First-principles data

| Formula | Symmetry | Case | Functional | Remark | Surface formation energy [J m⁻²] |
|---|---|---|---|---|---|
| monoclinic CaPtSi | P2_1/c | (010) facet, t_film = 11.5 Å | PET-MAD-S 1.6 (machine-learned potential) | - | 1.07 |
| rhombohedral Ru4Ir | R-3m | (10-11) facet, t_film = 4.6 Å | BEEF-vdW | doubtful: it includes the strain energy of another functional's geometry | 2.95 |
| rhombohedral Au6Cu7 | R-3m | (10-11) facet, t_film = 12.6 Å | r2SCAN meta-GGA | - | 1.19 |
| monoclinic Rh4NiZn | C2/m | (010) facet, t_film = 11.8 Å | r2SCAN+rVV10 | - | 2.98 |
| tetragonal RaFAt | P4/nmm | (100) facet, t_film = 9.6 Å | DFT (PBEsol) | - | 0.32 |
| Pt3Cu2 | P4/m | (110) surface, 12.9 Å film | rev-vdW-DF2 | doubtful: it includes the strain energy of another functional's geometry | 2.21 |
| Cs2GeI4 | I4/mmm | (100) surface, 14.5 Å film | HSE06 hybrid DFT | - | 0.12 |
| tetragonal Ta4In | I4/m | (001) facet, t_film = 5.2 Å | DFT (PBEsol) | - | 2.54 |
| Mg6RhBi2 | P-62m | (10-10) surface, 14.0 Å film | HSE06 hybrid DFT | doubtful: it includes the strain energy of another functional's geometry | 0.44 |
| orthorhombic NbIr | Pmma | (100) facet, t_film = 13.7 Å | r2SCAN+SOC | doubtful: it includes the strain energy of another functional's geometry | 2.25 |
| rhombohedral Cd4ZnSSe4 | R3m | (11-20) facet, t_film = 6.3 Å | DFT (PBEsol) | - | 0.37 |
| monoclinic SrY2Ni4Ga2 | C2/m | (110) facet, t_film = 7.6 Å | DFT (PBEsol) | - | 1.50 |